Calculated properties

Formula	Space group	Theory	Result
rock-salt BaS	-	r²SCAN+rVV10	dn_avg/dP 10.92 10⁻³ per GPa; max. stress optical coefficient (SOC) 13.9 per TPa; highest AO figure of merit for longitudinal acoustic waves 8.98 10⁻¹⁵ s³/kg; Brillouin figure (n⁷p²/ρv)_max 347.1 10⁻⁹ m² s/kg
CaCH	C2/m	r²SCAN+rVV10	dn_avg/dP 9.88 10⁻³ per GPa; highest AO figure of merit for longitudinal acoustic waves 3.50 10⁻¹⁵ s³/kg; Brillouin figure (n⁷p²/ρv)_max 538 10⁻⁹ m² s/kg
sodium lithium aluminum arsenide (NaLi2AlAs2)	I-42d	r²SCAN+rVV10	dn_avg/dP -9.58 10⁻³ per GPa; max. stress optical coefficient (SOC) 24.98 per TPa; highest AO figure of merit for longitudinal acoustic waves 16.58 10⁻¹⁵ s³/kg; Brillouin figure (n⁷p²/ρv)_max 105.3 10⁻⁹ m² s/kg
BaSrNH	R3m	r²SCAN+rVV10	dn_avg/dP 23.76 10⁻³ per GPa; max. stress optical coefficient (SOC) 41.78 per TPa; highest AO figure of merit for longitudinal acoustic waves 40.16 10⁻¹⁵ s³/kg; Brillouin figure (n⁷p²/ρv)_max 2253 10⁻⁹ m² s/kg
indium niobium fluoride (InNbF6)	R-3	r²SCAN+rVV10	dn_avg/dP 59.77 10⁻³ per GPa; highest AO figure of merit for longitudinal acoustic waves 120.7 10⁻¹⁵ s³/kg; Brillouin figure (n⁷p²/ρv)_max 855 10⁻⁹ m² s/kg
BaAsS3	P21/c	r²SCAN+rVV10	dn_avg/dP 46.80 10⁻³ per GPa; max. stress optical coefficient (SOC) 31.26 per TPa; highest AO figure of merit for longitudinal acoustic waves 104.3 10⁻¹⁵ s³/kg; Brillouin figure (n⁷p²/ρv)_max 2134.9 10⁻⁹ m² s/kg
SrNH	R3m	r²SCAN+rVV10	dn_avg/dP 3.00 10⁻³ per GPa; max. stress optical coefficient (SOC) 13.7 per TPa; highest AO figure of merit for longitudinal acoustic waves 1.74 10⁻¹⁵ s³/kg; Brillouin figure (n⁷p²/ρv)_max 98.0 10⁻⁹ m² s/kg
ε-VO(PO4)	Cc	r²SCAN+rVV10	dn_avg/dP 16.30 10⁻³ per GPa; max. stress optical coefficient (SOC) 9.57 per TPa; highest AO figure of merit for longitudinal acoustic waves 28.3 10⁻¹⁵ s³/kg; Brillouin figure (n⁷p²/ρv)_max 872.8 10⁻⁹ m² s/kg
monoclinic CsSnCl3	P21/c	r²SCAN+rVV10	dn_avg/dP 85.46 10⁻³ per GPa; max. stress optical coefficient (SOC) 115.6 per TPa; highest AO figure of merit for longitudinal acoustic waves 473.61 10⁻¹⁵ s³/kg; Brillouin figure (n⁷p²/ρv)_max 1914.5 10⁻⁹ m² s/kg
Sb2O2(CO3)	Cc	r²SCAN+rVV10	dn_avg/dP 35.08 10⁻³ per GPa; max. stress optical coefficient (SOC) 19.7 per TPa; highest AO figure of merit for longitudinal acoustic waves 55.09 10⁻¹⁵ s³/kg; Brillouin figure (n⁷p²/ρv)_max 700.6 10⁻⁹ m² s/kg
strontium iridium hydride (Sr2IrH5)	I4mm	DFT-r2SCAN	dn_avg/dP 17.44 10⁻³ per GPa; max. stress optical coefficient (SOC) 12.47 per TPa; highest AO figure of merit for longitudinal acoustic waves 86.6 10⁻¹⁵ s³/kg
chalcopyrite LiGaTe2	I-42d	r²SCAN+rVV10	dn_avg/dP 12.42 10⁻³ per GPa; max. stress optical coefficient (SOC) 47 per TPa; highest AO figure of merit for longitudinal acoustic waves 11.6 10⁻¹⁵ s³/kg; Brillouin figure (n⁷p²/ρv)_max 280.8 10⁻⁹ m² s/kg
Ba(SeH)2	P-1	r²SCAN+rVV10	dn_avg/dP 47.85 10⁻³ per GPa; highest AO figure of merit for longitudinal acoustic waves 149.87 10⁻¹⁵ s³/kg; Brillouin figure (n⁷p²/ρv)_max 1476 10⁻⁹ m² s/kg
barium magnesium telluride (BaMgTe2)	R-3m	r²SCAN+rVV10	dn_avg/dP 13.85 10⁻³ per GPa; max. stress optical coefficient (SOC) 22.4 per TPa; highest AO figure of merit for longitudinal acoustic waves 17.88 10⁻¹⁵ s³/kg; Brillouin figure (n⁷p²/ρv)_max 563.3 10⁻⁹ m² s/kg
CsIO3	R3m	r²SCAN+rVV10	dn_avg/dP 37.91 10⁻³ per GPa; max. stress optical coefficient (SOC) 48 per TPa; highest AO figure of merit for longitudinal acoustic waves 71.82 10⁻¹⁵ s³/kg; Brillouin figure (n⁷p²/ρv)_max 859.1 10⁻⁹ m² s/kg
potassium indium phosphide (K3InP2)	Ibam	r²SCAN+rVV10	dn_avg/dP -16.74 10⁻³ per GPa; max. stress optical coefficient (SOC) 30.6 per TPa; highest AO figure of merit for longitudinal acoustic waves 26.46 10⁻¹⁵ s³/kg; Brillouin figure (n⁷p²/ρv)_max 98.0 10⁻⁹ m² s/kg
BaAu2S8O28	P-1	r²SCAN+rVV10	dn_avg/dP 70.29 10⁻³ per GPa; Brillouin figure (n⁷p²/ρv)_max 626.3 10⁻⁹ m² s/kg
TlTcO4	I41/a	DFT-r2SCAN	dn_avg/dP 69.83 10⁻³ per GPa; highest AO figure of merit for longitudinal acoustic waves 247.89 10⁻¹⁵ s³/kg; Brillouin figure (n⁷p²/ρv)_max 2148.5 10⁻⁹ m² s/kg
KICl2	Pnma	r²SCAN+rVV10	dn_avg/dP 65.85 10⁻³ per GPa; highest AO figure of merit for longitudinal acoustic waves 189.35 10⁻¹⁵ s³/kg; Brillouin figure (n⁷p²/ρv)_max 2723.6 10⁻⁹ m² s/kg
lanthanum fluoride (LaF3)	P63/mmc	DFT-r2SCAN	dn_avg/dP 2.01 10⁻³ per GPa; max. stress optical coefficient (SOC) 7.34 per TPa; highest AO figure of merit for longitudinal acoustic waves 1.16 10⁻¹⁵ s³/kg; Brillouin figure (n⁷p²/ρv)_max 16.3 10⁻⁹ m² s/kg
BaHI	P4/nmm	r²SCAN+rVV10	dn_avg/dP 25.44 10⁻³ per GPa; max. stress optical coefficient (SOC) 9.67 per TPa; highest AO figure of merit for longitudinal acoustic waves 34.1 10⁻¹⁵ s³/kg; Brillouin figure (n⁷p²/ρv)_max 339.8 10⁻⁹ m² s/kg
Ba3PCl3	Pm-3m	DFT-r2SCAN	dn_avg/dP 29.92 10⁻³ per GPa; max. stress optical coefficient (SOC) 44.91 per TPa; highest AO figure of merit for longitudinal acoustic waves 44.97 10⁻¹⁵ s³/kg; Brillouin figure (n⁷p²/ρv)_max 1408.7 10⁻⁹ m² s/kg
chalcopyrite LiInTe2	-	r²SCAN+rVV10	dn_avg/dP 17.33 10⁻³ per GPa; max. stress optical coefficient (SOC) 39.6 per TPa; highest AO figure of merit for longitudinal acoustic waves 26.41 10⁻¹⁵ s³/kg; Brillouin figure (n⁷p²/ρv)_max 500 10⁻⁹ m² s/kg
cesium bismuth oxide (CsBiO2)	C2/c	r²SCAN+rVV10	dn_avg/dP 34.33 10⁻³ per GPa; max. stress optical coefficient (SOC) 40.59 per TPa; highest AO figure of merit for longitudinal acoustic waves 68.93 10⁻¹⁵ s³/kg; Brillouin figure (n⁷p²/ρv)_max 456 10⁻⁹ m² s/kg